- DyLa₂Rb₃Se₆ in C2/m, No. 12: r2SCAN+rVV10 electron DOS mass mde 1.4 m0, Nc at 300 K 4.2e+19 cm^-3, E_CB2 − E_CB1 0.25 eV, hole effective mass 1.0 m0, density of states effective mass of holes 1.8 m0, effective DOS Nv (T = 300 K) 6.1e+19 cm^-3
- CuMnAu2O6 in C2/c: r2SCAN+U electron DOS mass mde 2.9 m0, Nc at 300 K 1.2e+20 cm^-3, energy difference from the first conduction band to the next with the same spin 0.06 eV, hole effective mass 5.2 m0, density of states effective mass of holes 5.5 m0, effective DOS Nv (T = 300 K) 3.2e+20 cm^-3
- MgInVO4 in P4122: r2SCAN+U electron DOS mass mde 0.47 m0, Nc at 300 K 8.2e+18 cm^-3, energy difference from the first conduction band to the next with the same spin 0.28 eV, hole effective mass 9.7 m0, density of states effective mass of holes 13 m0, effective DOS Nv (T = 300 K) 1.2e+21 cm^-3
- MnRb₂Cl₂F₂ in I4/mmm, No. 139: r2SCAN+U electron DOS mass mde 0.47 m0, Nc at 300 K 8.2e+18 cm^-3, energy difference from the first conduction band to the next with the same spin 0.35 eV, hole effective mass 9.5 m0, density of states effective mass of holes 7.3 m0, effective DOS Nv (T = 300 K) 4.9e+20 cm^-3
- Rb2Al2O(OH)6 in Aea2: r2SCAN electron DOS mass mde 0.46 m0, Nc at 300 K 7.8e+18 cm^-3, E_CB2 − E_CB1 1.48 eV, hole effective mass 9.3 m0, density of states effective mass of holes 7.1 m0, effective DOS Nv (T = 300 K) 4.7e+20 cm^-3
- Ag₂P₂O₇ in C2/m, No. 12: r2SCAN electron DOS mass mde 14 m0, Nc at 300 K 1.3e+21 cm^-3, energy difference from the first conduction band to the next with the same spin 0.00 eV, hole effective mass 1.7 m0, density of states effective mass of holes 3.2 m0, effective DOS Nv (T = 300 K) 1.4e+20 cm^-3
- ammonium aluminum carbonate hydroxide in Pnma, No. 62: r2SCAN+rVV10 electron DOS mass mde 0.62 m0, Nc at 300 K 1.2e+19 cm^-3, E_CB2 − E_CB1 0.33 eV, hole effective mass 5.1 m0, density of states effective mass of holes 5.2 m0, effective DOS Nv (T = 300 K) 3e+20 cm^-3
- Pa₄Li₃KO₁₂ in Im3̄, No. 204: r2SCAN electron DOS mass mde 4.4 m0, Nc at 300 K 2.3e+20 cm^-3, E_CB2 − E_CB1 0.16 eV, hole effective mass 3.6 m0, density of states effective mass of holes 11 m0, effective DOS Nv (T = 300 K) 8.7e+20 cm^-3